DFT results

With RPBE//r²SCAN+rVV10, we obtain for a neutral Bi atom on As's site in GaAs(110) clean surface (1.35 nm² cell) (remark: r2SCAN+rVV10 missed its lab check) an E_seg (layer 6 → top layer), negative if favorable of -0.87 eV, a segregation energy from the sixth atomic layer to the second atomic layer, negative if favourable of -0.16 eV, a ΔE_seg(L6→L3), negative for favourable segregation of -0.15 eV and a fourth-layer segregation energy, referenced to the sixth layer, negative if favourable of -0.02 eV.
With LAK on r²SCAN geometries, we obtain for an H atom (neighbours Zn at 1.73 Å (which has 3 O), In at 2.41 Å (5 O); nearest O at 2.80 and 2.81 Å) at an O vacancy holding one H (charge +1; as H on metal; the missing O was bonded to 2 In and 2 Zn; nearest metals Zn at 2.0 Å, In at 2.3 Å, In at 2.3 Å, Zn at 3.0 Å and Zn at 3.1 Å) in amorphous mixed oxide of indium, gallium and zinc in the atomic proportions 2:1:3 (remark: such values missed their lab check, which had only other elements; a learned potential made the glass) a ²H quadrupole coupling constant C_Q of 0.041 MHz and a η (EFG) of 0.20.
With rev-vdW-DF2, we obtain for the band of the Mo-N stretch of N bonded to Mo and Si (mixed with the twist of NH2 bonded to two Si; Si-N stretch of N bonded to Mo and Si; one mode per cell) at the reacting site after the step N-MoF5* + N2H4 → N-MoF4(NHNH2)* + HF (earlier: MoF6 binds at N-H and loses F as HF; one surface proton had also moved) on β-Si3N4(0001) with 6.0 NH2 and 6.0 NH per nm² (1.5 nm² cell) (remark: not checked against measurements; the product may have lower forms) an out-of-plane IR intensity per cell of 200 km/mol.
Calculations on an O atom (bonded to 4 Al at 1.81 to 2.13 Å; 2.3 Å from the defect's centre; 5.0 Å into the amorphous Al2O3 from the interface at the Si face (0001) of 4H-SiC) at an O vacancy (charge 0; 5.3 Å into the amorphous Al2O3 from the interface at the C face (000-1) of 4H-SiC) in a stack of 4H-SiC(0001) with an overlayer of Al2O3 with PBEsol ΔSCF on HSE06 geometries (remark: atoms' shifts narrowly missed their lab check; one small model of the interface; not converged with the cell's size) yield an O 1s CLS vs. mean BE inside defect-free a-Al2O3 of 0.27 eV and an initial-state contribution to the O 1s core-level shift relative to the mean line position inside defect-free amorphous Al2O3 of 0.50 eV.
With harmonic transition-state theory on rev-vdW-DF2, we obtain for the surface step NH2* + O* → NH* + OH* on the Al-terminated (110) surface of D0_23 ZrAl3 (remark: this method missed its lab check on barriers) a log10(kf/s⁻¹) at 200 °C, per site at unit coverages of 0.4, a log10(kf/s⁻¹) at 300 °C, per site at unit coverages of 2.6, a log10(kf/s⁻¹) at 400 °C, per site at unit coverages of 4.1 and a log10 of the reverse rate constant in s⁻¹ at 300 °C, per site at unit coverages of 7.7.
With optB88-vdW//rev-vdW-DF2, we obtain for SiFI3* scission to SiI3* + F* on Si-terminated ZrSi2 (021) (axis convention c < a < b) (remark: not checked against measurements) a reaction energy with each species adsorbed separately of -0.98 eV.
Calculations on a regular Si-Si bond with added F near the interface of SiO2 on relaxed Si0.5Ge0.5(001) (0.7 Å into the Si0.5Ge0.5 from interface 2) with HSE06 hybrid DFT (remark: one site in one model; the passivant doesn't stay bonded at the defect) yield a spin-only total magnetic moment of the supercell, charge state -1 of 0.00 Bohr magnetons, a shortest bond length of the F atom, to Si, charge state -1 of 1.696 Å and an IAO charge of the F atom, charge state -1 of -0.60 e.
Calculations on an ordered monolayer of the sulfonic acid C18H38O3S (R-SO3H → RSO3* + H*, R = octadecyl, H* on a surface anion) on bare hexagonal La2O3(0001) (3.74 molecules per nm², 2 per cell) with rev-vdW-DF2 (remark: this kind of calculation missed its lab check; such changes were mostly too negative; includes a rearrangement of the surface) yield a coating-induced vacuum level shift without band bending of -0.26 eV.